First-principles data

Crystal  Space group  Method  Result
GaAuI4  I-4, No. 82  r2SCAN+rVV10  conduction-band density-of-states effective mass 0.68 m₀; electron effective density of states (Nc) at 300 K 1.4e+19 cm⁻³; energy difference between the first and second conduction bands 0.81 eV; valence-band hole effective mass 1.3 m₀; density of states effective mass of holes 2.9 m₀; effective density of states in the valence band at 300 K 1.2e+20 cm⁻³
RbY2CuS4  Cmcm  DFT-r2SCAN  conduction-band density-of-states effective mass 0.91 m₀; electron effective density of states (Nc) at 300 K 2.2e+19 cm⁻³; energy difference between the first and second conduction bands 0.00 eV; valence-band hole effective mass 1.1 m₀; density of states effective mass of holes 1.4 m₀; effective density of states in the valence band at 300 K 4.1e+19 cm⁻³
RhCrSbO6  P42nm, No. 102  r2SCAN+U  conduction-band density-of-states effective mass 8.5 m₀; electron effective density of states (Nc) at 300 K 6.2e+20 cm⁻³; energy separation to the next conduction band of the same spin 0.00 eV; absolute energy difference between the majority- and minority-spin conduction band edges 1.47 eV; valence-band hole effective mass 2.3 m₀; density of states effective mass of holes 4.0 m₀
PdCuAg2Cl6  P1, No. 1  r2SCAN+rVV10  conduction-band density-of-states effective mass 5.7 m₀; electron effective density of states (Nc) at 300 K 3.4e+20 cm⁻³; energy separation to the next conduction band of the same spin 0.67 eV; valence-band hole effective mass 6.4 m₀; density of states effective mass of holes 9.9 m₀; effective density of states in the valence band at 300 K 7.8e+20 cm⁻³
BiAuK2  Cmcm, No. 63  r2SCAN+rVV10  conduction-band density-of-states effective mass 0.47 m₀; electron effective density of states (Nc) at 300 K 8.1e+18 cm⁻³; energy difference between the first and second conduction bands 0.17 eV; valence-band hole effective mass 1.5 m₀; density of states effective mass of holes 1.5 m₀; effective density of states in the valence band at 300 K 4.4e+19 cm⁻³
C11H13BrO  P21, No. 4  r2SCAN+rVV10  conduction-band density-of-states effective mass 4.3 m₀; electron effective density of states (Nc) at 300 K 2.2e+20 cm⁻³; energy difference between the first and second conduction bands 0.05 eV; valence-band hole effective mass 4.3 m₀; density of states effective mass of holes 7.6 m₀; effective density of states in the valence band at 300 K 5.2e+20 cm⁻³
BaLaAuTe3  Pnma  r2SCAN+rVV10  conduction-band density-of-states effective mass 1.1 m₀; electron effective density of states (Nc) at 300 K 3e+19 cm⁻³; energy difference between the first and second conduction bands 0.00 eV; valence-band hole effective mass 0.48 m₀; density of states effective mass of holes 0.55 m₀; effective density of states in the valence band at 300 K 1e+19 cm⁻³
MgTi2O5  C2/c  DFT-r2SCAN  conduction-band density-of-states effective mass 5.5 m₀; electron effective density of states (Nc) at 300 K 3.2e+20 cm⁻³; energy difference between the first and second conduction bands 0.00 eV; valence-band hole effective mass 2.7 m₀; density of states effective mass of holes 4.8 m₀; effective density of states in the valence band at 300 K 2.6e+20 cm⁻³
C24H18Cl2N2PdS2  P-1  r2SCAN+rVV10  conduction-band density-of-states effective mass 6.3 m₀; electron effective density of states (Nc) at 300 K 4e+20 cm⁻³; energy difference between the first and second conduction bands 1.38 eV; valence-band hole effective mass 4.5 m₀; density of states effective mass of holes 7.1 m₀; effective density of states in the valence band at 300 K 4.7e+20 cm⁻³
CdLiKSe2  P3m1, No. 156  r2SCAN+rVV10  conduction-band density-of-states effective mass 0.20 m₀; electron effective density of states (Nc) at 300 K 2.2e+18 cm⁻³; energy difference between the first and second conduction bands 2.68 eV; valence-band hole effective mass 1.3 m₀; density of states effective mass of holes 2.4 m₀; effective density of states in the valence band at 300 K 9.1e+19 cm⁻³
Fe3P4O14  P1, No. 1  r2SCAN+U  conduction-band density-of-states effective mass 17 m₀; electron effective density of states (Nc) at 300 K 1.8e+21 cm⁻³; energy separation to the next conduction band of the same spin 0.03 eV; absolute energy difference between the majority- and minority-spin conduction band edges 0.07 eV; valence-band hole effective mass 39 m₀; density of states effective mass of holes 17 m₀
Fe3NbV2P6O24  R3, No. 146  r2SCAN+U  conduction-band density-of-states effective mass 4.2 m₀; electron effective density of states (Nc) at 300 K 2.2e+20 cm⁻³; energy separation to the next conduction band of the same spin 0.06 eV; absolute energy difference between the majority- and minority-spin conduction band edges 0.22 eV; density of states effective mass of holes 20 m₀; effective density of states in the valence band at 300 K 2.3e+21 cm⁻³
LiV3O12Te2  P-1, No. 2  DFT-r2SCAN  conduction-band density-of-states effective mass 6.2 m₀; electron effective density of states (Nc) at 300 K 3.9e+20 cm⁻³; energy difference between the first and second conduction bands 0.03 eV; valence-band hole effective mass 2.3 m₀; density of states effective mass of holes 3.0 m₀; effective density of states in the valence band at 300 K 1.3e+20 cm⁻³
NpFe2Ba3O9  P-3m1, No. 164  r2SCAN+U  conduction-band density-of-states effective mass 38 m₀; electron effective density of states (Nc) at 300 K 5.8e+21 cm⁻³; energy separation to the next conduction band of the same spin 0.00 eV; density of states effective mass of holes 28 m₀; effective density of states in the valence band at 300 K 3.7e+21 cm⁻³; spacing between the uppermost valence band and the next one of like spin 0.22 eV
WBa2O3F4  Cc, No. 9  DFT-r2SCAN  conduction-band density-of-states effective mass 5.7 m₀; electron effective density of states (Nc) at 300 K 3.4e+20 cm⁻³; energy difference between the first and second conduction bands 0.10 eV; valence-band hole effective mass 15 m₀; density of states effective mass of holes 16 m₀; effective density of states in the valence band at 300 K 1.6e+21 cm⁻³
Ba3Te4O11  P-1, No. 2  DFT-r2SCAN  conduction-band density-of-states effective mass 3.5 m₀; electron effective density of states (Nc) at 300 K 1.7e+20 cm⁻³; energy difference between the first and second conduction bands 0.18 eV; valence-band hole effective mass 10 m₀; density of states effective mass of holes 11 m₀; effective density of states in the valence band at 300 K 8.6e+20 cm⁻³